## Mg₄TaNbN₆ (Cm, No. 8), at a pressure of 2.5 GPa
r2SCAN results
calculated smallest direct gap: 2.217 eV

## Li₈Po₃Te (Pm-3m, No. 221)
PBEsol results
K0: 25 GPa

## MoTi3Si4 (Pmm2)
PBEsol results
lowest q = 0 optical phonon frequency ν_opt (minus sign if imaginary): 123.3 cm⁻¹

## HfPd₆Zn (P4/mmm, No. 123), (001) in-plane biaxial strain of -0.75%
r2SCAN+D3(BJ)-ATM results
density of electronic states g(E) within roughly 0.2 eV on either side of the Fermi level: 0.713 states/eV per atom
elastic strain energy: 0.779 meV/atom
average in-plane stress (σxx + σyy)/2 (tensile > 0): -1.173 GPa

## Nb₂MoIr (Fm-3m, No. 225)
PBEsol results
enthalpy of formation: -0.3 eV atom⁻¹

## LaZn (Pm-3m, No. 221)
LDA results
elastic modulus C44: 40.82 GPa
Voigt-Reuss-Hill Poisson ratio ν_VRH: 0.299
longitudinal sound speed in the polycrystalline material: 3.659 km s⁻¹
isotropic aggregate VS: 1.960 km s⁻¹
θD^el: 225.3 K

## Y₂ZnSb₄ (P-4m2, No. 115)
optB88-vdW results
density of electronic states g(E) within roughly 0.2 eV on either side of the Fermi level: 0.347 states/eV per atom

## Rb2Li2TeSe (Imma), +2% uniaxial strain along [001], other dimensions held
PBEsol results
calculated smallest direct gap: 2.192 eV

## Cu₃SbTe₃S (R3m, No. 160)
r2SCAN results
volume per atom: 26 Å³/atom

## ZnHgSe₂ (P3m1, No. 156)
SevenNet-l3i5 (machine-learned potential) results
arithmetic mean of the Voigt and Reuss shear moduli: 15.24 GPa
modulus of elasticity (Hill average): 41.31 GPa
elastic modulus C11: 65.72 GPa
elastic modulus C12: 38.35 GPa
elastic modulus C13: 33.31 GPa
elastic modulus C33: 89.09 GPa

## Ga₂GeSe (I-42d, No. 122)
r2SCAN results
volume per atom: 24 Å³/atom

## AgCuAsO₄ (I-4, No. 82)
rev-vdW-DF2 results
total magnetic moment per atom: 0.1 μB/atom